| formula | symmetry | system | theory | remark | result |
|---|---|---|---|---|---|
| tetragonal Y2RePt3Si4 | P-4m2 | - | PBEsol | - | density of states within about 0.2 eV of the Fermi level 0.371 states/eV per atom; shear modulus (Hill average) 69.21 GPa; Young's modulus (Hill average) 183.7 GPa; elastic constant C11 276.4 GPa; elastic constant C12 118.2 GPa; elastic constant C13 136.4 GPa |
| CaAuAs | P-6m2 | +2.4% uniaxial strain along [1-100] | PBEsol+D3(BJ) | - | density of states within about 0.2 eV of the Fermi level 0.313 states/eV per atom; mean Fermi velocity 4.667 10⁵ m/s; energy relative to the unstrained cell 4.166 meV/atom; uniaxial stress, positive in tension 2.544 GPa |
| Ru3Te4 | R-3m | - | r2SCAN+rVV10 | - | density of states within about 0.2 eV of the Fermi level 0.738 states/eV per atom |
| trigonal Fe3Co2 | P-3m1 | -4.5% (0001) biaxial strain, out-of-plane dimension fixed | r2SCAN | - | density of states within about 0.2 eV of the Fermi level 0.318 states/eV per atom; spin polarisation near the Fermi level -46.24 %; largest spin moment on one atom 2.906 μB |
| WAu3 | P63/mmc | - | WC | - | density of states within about 0.2 eV of the Fermi level 0.893 states/eV per atom |
| trigonal Ni2In3 | P-3m1 | [11-20] axis strained uniaxially by -0.75% | v2-sregTM | - | density of states within about 0.2 eV of the Fermi level 0.337 states/eV per atom |
| SrNbF6 | Fm-3m | - | rSCAN | doubtful: the average over energy may be far from the value at the Fermi level itself, and can even change the other way | density of states within about 0.2 eV of the Fermi level 1.823 states/eV per atom |
| hexagonal Zr6AuBi2 | P-62m | - | LAK | - | density of states within about 0.2 eV of the Fermi level 0.575 states/eV per atom |
| monoclinic TaHf2SSe5 | Cm | - | optB88-vdW | - | density of states within about 0.2 eV of the Fermi level 0.348 states/eV per atom |
| tetragonal Al3Mo2Cu | P4/mmm | (001)-plane biaxial strain: -2% | TASK | - | density of states within about 0.2 eV of the Fermi level 0.446 states/eV per atom |
| cubic Sc3AlO | Pm-3m | +3% (111) biaxial strain, out-of-plane dimension fixed | PBEsol | - | density of states within about 0.2 eV of the Fermi level 0.713 states/eV per atom; energy relative to the unstrained cell 22.37 meV/atom; mean in-plane stress, positive in tension 6.952 GPa |
| orthorhombic ZrSe3 (zirconium triselenide) | Cmcm | - | GFN1-xTB (tight binding) | - | density of states within about 0.2 eV of the Fermi level 0.066 states/eV per atom |
| rhombohedral ordered Cd0.6Mg0.4Se0.6Te0.4 | R3m | at 4 GPa | HSE06 | - | density of states within about 0.2 eV of the Fermi level 0.086 states/eV per atom |
| monoclinic Pd3Ag2Cu2 | C2/m | - | r2SCAN | - | density of states within about 0.2 eV of the Fermi level 0.284 states/eV per atom; shear modulus (Hill average) 41.90 GPa; Young's modulus (Hill average) 115.0 GPa; Poisson's ratio (Hill average) 0.372; longitudinal speed of sound in a polycrystal 4.373 km/s; transverse speed of sound in a polycrystal 1.975 km/s |
| cubic BiTe (bismuth monotelluride) | Fm-3m | +1.5% (001) biaxial strain, out-of-plane dimension fixed | PBEsol+SOC | - | density of states within about 0.2 eV of the Fermi level 0.571 states/eV per atom; mean Fermi velocity 10.25 10⁵ m/s |
| trigonal Nb3CrAl2B2 | P3m1 | fixed Nb3CrAl2C2 cell | PBEsol | - | density of states within about 0.2 eV of the Fermi level 0.444 states/eV per atom; shear modulus (Hill average) 120.5 GPa; Young's modulus (Hill average) 301.0 GPa; elastic constant C11 343.2 GPa; elastic constant C12 119.3 GPa; elastic constant C13 142.5 GPa |
| monoclinic SnReS4 | C2/m | - | r2SCAN+rVV10 | - | density of states within about 0.2 eV of the Fermi level 0.325 states/eV per atom; spin polarisation near the Fermi level 50.28 %; largest spin moment on one atom 1.801 μB |
| Ta4Mn | I4/m | - | OFR2 | - | density of states within about 0.2 eV of the Fermi level 0.838 states/eV per atom |
| trigonal Ta2MoO6 | P-31m | - | HSE06 | - | density of states within about 0.2 eV of the Fermi level 0.205 states/eV per atom; spin polarisation near the Fermi level 87.70 %; largest spin moment on one atom 2.204 μB |
| hexagonal PuGa2 | P6/mmm | (11-20)-plane biaxial strain: +2.25% | WC | - | density of states within about 0.2 eV of the Fermi level 1.925 states/eV per atom; mean Fermi velocity 1.462 10⁵ m/s; spin polarisation near the Fermi level 69.25 %; largest spin moment on one atom 5.000 μB |
| hexagonal Hf3Sc3CoSb2 | P-62m | - | rSCAN | - | density of states within about 0.2 eV of the Fermi level 1.228 states/eV per atom |
| trigonal Pd2Ni | P-3m1 | - | WC | - | density of states within about 0.2 eV of the Fermi level 1.576 states/eV per atom; mean Fermi velocity 2.793 10⁵ m/s; spin polarisation near the Fermi level -73.68 %; largest spin moment on one atom 0.945 μB |
| orthorhombic Ti3In5 | Pmmm | - | LDA+SOC | - | density of states within about 0.2 eV of the Fermi level 0.628 states/eV per atom |
| BaBiO3 | Pm-3m | - | r2SCAN | - | density of states within about 0.2 eV of the Fermi level 0.153 states/eV per atom |